Calculated properties

N2O* → NO* + N* on Ru(0001) with 1.9 chd per nm², 1.59 nm² cell, chd: 1,3-cyclohexadiene
functional: RPBE//rev-vdW-DF2
remark: the clean surface's value is doubtful; the clean surface's cell may differ in width
TS energy shift, covered minus clean surface, gas-referenced: -0.06 eV

trimethylsilylated α-cristobalite SiO2(101) (2.4 OSiMe3/nm², 2.4 OH/nm²), C atom (in CH2O; bonded to 2 H and O, and to C of the surface) of reacted HCHO (turned into C2H5O (with CH3 from the slab, on Si)), adsorption density 0.61 nm⁻²
functional: PBEsol ΔSCF on r2SCAN+rVV10 geometries
remark: its lab check passed, but had no case like this; one of several forms of this termination; other products may be lower
C 1s binding energy (referenced to the vacuum level of the adsorbate-free surface, calibrated to one measured line): 291.40 eV

the gas-phase dissociative electron attachment e⁻ + CuCp(CO) → CuCp⁻ + CO
functional: CCSD(T)//ωB97X-D3(BJ)
remark: not checked against measurements; a structure keeps a stray imaginary mode
thermodynamic threshold (T = 0 K): 1.33 eV

amorphous HfO2 with 6.7 F per nm², with adsorbed SF6, associative (non-dissociative) adsorption at 0.84 nm⁻²
functional: RPBE-D3//r2SCAN+rVV10
remark: not checked against measurements; one small patch, and a learned potential made the glass; the surface is metastable, as it has a lower form
adsorption energy E_ads (negative = exothermic): -0.33 eV